Simulation summary

At the r2SCAN level, Lu4AsSb2Bi (space group P2/m, #10) shows a density of states within about 0.2 eV of the Fermi energy of 0.112 states/eV per atom. At the SevenNet-l3i5 (machine-learned potential) level, Ti3WCo2Ge3 (space group Amm2, #38) shows a frequency of the lowest Γ-point optical mode (negative values denote imaginary frequencies) of 77.69 cm-1. At the RPA@r2SCAN level, TiAuB (space group P-3m1, #164) shows an enthalpy of formation of -0.6 eV per atom. According to PBEsol, Tl8Al (space group I4/mmm, #139) has a calculated density of 11.15 g/cm^3, an average nearest-neighbor distance ⟨dNN⟩ of 3.235 Å, a lattice parameter a of 11.53 Å, a c of 3.724 Å and an average of the 12 shortest interatomic distances from the Tl site of 3.453 Å. According to mBEEF, BeCu2ZrS4 (space group I-42m) (remark: doubtful) has a hole effective mass (harmonic mean over directions) of 1.274 m₀. According to PBEsol, BaMn2PSb (space group I4mm, #107) (FM state) has a density of states within about 0.4 eV of the Fermi energy of 0.715 states/eV per atom, a spin polarization P close to the Fermi level of -22.99 % and a largest single-site spin moment (m_max) of 1.806 μB. According to HSE06+D3, ordered Bi2Se1.5Te1.5 (space group R3m, #160) (+1.6% axial strain in the [11-20] direction) has a lattice parameter a of 4.251 Å, a c of 60.31 Å, a calculated density of 7.609 g/cm^3, an average nearest-neighbor distance ⟨dNN⟩ of 2.997 Å, a smallest first-neighbour distance of bismuth of 2.858 Å and a distance from bismuth to the furthest atom in its first coordination sphere of 3.099 Å. According to WC, ScInPbCl6 (space group P312, #149) has a frequency of the lowest Γ-point optical mode (negative values denote imaginary frequencies) of -33.17 cm-1. At the r2SCAN level, CaMgAu2Si2 (space group P-3m1, #164) shows a density of states within about 0.2 eV of the Fermi energy of 0.316 states/eV per atom. At the RPA@r2SCAN level, Na2LaInSe4 (space group P2/m, #10) (remark: doubtful: it includes the strain energy of another functional's geometry) shows an enthalpy of formation of -1.4 eV per atom. At the rev-vdW-DF2 level, WPtS3Se (space group Pm, #6) shows an enthalpy of formation of -0.4 eV per atom. At the HSE06 level, stannite Cu2HgGeS4 (-1% (110) biaxial strain) shows a calculated direct band gap of 1.172 eV, a total energy per atom referenced to zero strain of 1.675 meV per atom and a half-trace of the in-plane stress tensor (compression negative) of -1.338 GPa. In the lab, unstrained Cu2HgGeS4 (high-temperature orthorhombic, Pmn21) shows a band gap of 1.6 eV. At the PBEsol level, MgCu4P2 (space group R-3m, #166) (-1% axial strain in the [11-20] direction) shows a density of states within about 0.2 eV of the Fermi energy of 0.157 states/eV per atom, a total energy per atom referenced to zero strain of 0.391 meV per atom and a uniaxial stress σ (positive in tension) of -0.800 GPa. At the HSE06 level, C5As4 (space group R3c, #161) (under an applied pressure of 4 GPa) shows a calculated band gap of 0.0 eV. According to PBEsol, Cu2MgSiSSe3 (space group Cm, #8) has a volume per atom of 21 Å3/atom. According to PBEsol, Nb15Co (space group Cmmm) (-0.8% uniaxial strain along [010]) has a density of states within about 0.4 eV of the Fermi energy of 1.170 states/eV per atom, a total energy per atom referenced to zero strain of 0.375 meV per atom and a uniaxial stress σ (positive in tension) of -0.764 GPa. According to PBEsol+DMFT, Rb2NbBr2I4 (space group C2/m) (+1% uniaxial strain along [100]) has a largest paramagnetic-state d-shell local moment at long times of 0.984 μB and a largest instantaneous d-shell magnetic moment of 1.725 μB. According to HSE06, Zr8Cu2FeNi (space group P422, #89) (+5.4% shear deformation between [001] and [110]) has a density of states within about 0.4 eV of the Fermi energy of 0.837 states/eV per atom, a total energy per atom referenced to zero strain of 3.628 meV per atom and a τ of 1.189 GPa. According to r2SCAN, Cu4In3Sn3 (space group P3m1) has a calculated density of 7.871 g/cm^3, an average nearest-neighbor distance ⟨dNN⟩ of 2.616 Å, a lattice parameter a of 4.298 Å, a c of 12.59 Å and an average of the 8 shortest interatomic distances from the Cu site of 2.706 Å. According to MVS, HfCuF6 (space group R-3, #148) has a density of states within about 0.4 eV of the Fermi energy of 0.334 states/eV per atom, a spin polarization P close to the Fermi level of -100 % and a largest single-site spin moment (m_max) of 0.846 μB. According to HSE06, Al2ZrO5 (space group Cmcm) has a CBM effective mass of 1.28 m₀. At the HSE06 level, Ag2BiSbO4 (space group C2, #5) shows a calculated direct band gap of 2.058 eV and a hole effective mass (harmonic mean over directions) of 2.386 m₀. According to PBEsol, V7Ge (space group Pm-3, #200) has a density of states within about 0.2 eV of the Fermi energy of 0.925 states/eV per atom, a Voigt–Reuss–Hill shear modulus of 88.89 GPa, a polycrystalline Young's modulus (Hill) of 231.9 GPa, an elastic stiffness c11 of 312.9 GPa, an elastic stiffness c12 of 140.0 GPa and an elastic stiffness c44 of 90.57 GPa. According to r2SCAN+D3(BJ), TaW2SnS8 (space group P3m1) (+1% uniaxial strain along [11-20]) has a volume per atom of 19 Å3/atom. According to r2SCAN-L, Li2NbVSe4 (space group P-6m2, #187) has a volume per atom of 18 Å3/atom. At the PBEsol level, Ti3In2 (space group R-3m, #166) shows a net magnetization of 0.3 Bohr magnetons per atom. According to r2SCAN, Hg2MnPN4 (space group Fmm2) has a volume per atom of 13 Å3/atom. At the r2SCAN level, CaSc2HfO6 (space group P-6m2, #187) shows a strong-absorption edge at α = 10 × 10⁴ cm⁻¹ of 4.281 eV, a reflectance R at λ = 589 nm of 13.73 %, an index of refraction at 589 nm of 2.177, an imaginary refractive index (589 nm) of 0.026, an index of refraction at 193 nm of 2.491 and an imaginary refractive index (193 nm) of 0.940. According to PET-OMat-S (machine-learned potential), In4GaAsSb4 (space group Imm2) has an elastic Debye temperature θD of 199.6 K. At the r2SCAN level, Hf2Ir2CoNiAl2 (space group P-4m2, #115) shows a calculated band gap of 0.0 eV. At the PBEsol level, Zn2HgSe2Te (space group Cm) (remark: doubtful: the gap is so narrow that the bands may be inverted) shows a hole effective mass (harmonic mean over directions) of 0.085 m₀. At the PBEsol level, MgZn2O3 (space group P-3m1, #164) (-0.8% (0001) biaxial strain) shows a volume per atom of 9 Å3/atom.